[r²SCAN+rVV10] (101) surface of α-cristobalite SiO₂ with 4.9 Q³ silanols/nm², band of the Si-O stretch of OH bonded to Si (mixed with the bend of OH bonded to Si; motion of the slab's own bonds; the lower in wavenumber of 2 such; one mode per cell) at the reacting site before the step Ga-O-H* + HfCl4 → Ga-O-HfCl3* + HCl (earlier: GaMe3 binds at O-H and loses Me as CH4, then H2O replaces the grafted group's Me with OH, releasing CH4 (twice)), simulation cell of 1.6 nm²: mean bond length ⟨r⟩ of the stretching bonds = 1.627 Å, Cartesian force constant of the bonded pair projected onto the bond axis = 26.9 eV/Å², contribution of the assigned motion to the band = 45 %